DFT results

formula; system; method; remark; result
cubic SrTiO3 (Pm-3m) doped with H on 4.17% of the O sites (2.1×10²¹ cm⁻³); periodic neutral impurities, r2SCAN lattice of the undoped host, spin-orbit coupling neglected; TASK on r2SCAN geometries; the same calculation in HSE06 missed its lab check; "optical effective mass m*_opt from rigidly filling the undoped host's conduction band with as many electrons 0.803 m₀; ħω_p (unscreened, undoped host in the RBA, equal electron density) 1.90 eV"
InAlP2 (P-4m2) with Cd on 6.25% of the Al sites (6.8×10²⁰ cm⁻³); ordered alloy, periodic array of neutral dopants, at the undoped r2SCAN lattice, no spin-orbit coupling; TASK on r2SCAN geometries; the same calculation in HSE06 missed its lab check; "hole optical mass in the jellium-doped pure host at equal carrier density 0.651 m₀; unscreened plasmon energy of the undoped host at matched hole density in a homogeneous neutralizing background 1.20 eV"
Si-doped BAs (F-43m, 3.12% of B sites substituted, 1.1×10²¹ cm⁻³); periodic neutral impurities, r2SCAN lattice of the undoped host, spin-orbit coupling neglected; r²SCAN; the same calculation in HSE06 missed its lab check; "optical effective mass m*_opt from rigidly filling the undoped host's conduction band with as many electrons 0.373 m₀; ħω_p (unscreened, undoped host in the RBA, equal electron density) 2.06 eV"
germanium-doped GaP (F-43m) with a dopant concentration of 7.7×10²⁰ atoms/cm³ (3.12% of the phosphorus replaced); periodic neutral impurities, r2SCAN lattice of the undoped host, spin-orbit coupling neglected; HSE06 on r2SCAN geometries; this method missed its lab check; "optical m* (undoped host, RBA, same hole density p) 0.451 m₀; bare plasma frequency ωp of the pristine host under rigid-band p-type doping to the same carrier density 1.54 eV"
carbon-doped BAs (F-43m) with a dopant concentration of 5.7×10²⁰ atoms/cm³ (1.56% of the arsenic replaced); periodic neutral impurities, r2SCAN lattice of the undoped host, spin-orbit coupling neglected; TASK on r2SCAN geometries; the same calculation in HSE06 missed its lab check; "optical m* (undoped host, RBA, same hole density p) 0.292 m₀; bare plasma frequency ωp of the pristine host under rigid-band p-type doping to the same carrier density 1.64 eV"
α-Ga2O3 (R-3c) with F on 2.08% of the O sites (1.3×10²¹ cm⁻³); periodic array of neutral dopants, at the undoped r2SCAN lattice, no spin-orbit coupling; HSE06 on r2SCAN geometries; this method missed its lab check; "optical effective mass m*_opt from rigidly filling the undoped host's conduction band with as many electrons 0.422 m₀; ħω_p (unscreened, undoped host in the RBA, equal electron density) 2.06 eV"
BAs (F-43m) with Te on 1.56% of the As sites (5.7×10²⁰ cm⁻³); periodic array of neutral dopants, at the undoped r2SCAN lattice, no spin-orbit coupling; HSE06 on r2SCAN geometries; this method missed its lab check; "optical effective mass m*_opt from rigidly filling the undoped host's conduction band with as many electrons 0.325 m₀; ħω_p (unscreened, undoped host in the RBA, equal electron density) 1.56 eV"
beryllium-doped GaP (F-43m) with a dopant concentration of 3.9×10²⁰ atoms/cm³ (1.56% of the gallium replaced); periodic neutral impurities, r2SCAN lattice of the undoped host, spin-orbit coupling neglected; TASK on r2SCAN geometries; the same calculation in HSE06 missed its lab check; "optical m* (undoped host, RBA, same hole density p) 0.423 m₀; bare plasma frequency ωp of the pristine host under rigid-band p-type doping to the same carrier density 1.12 eV"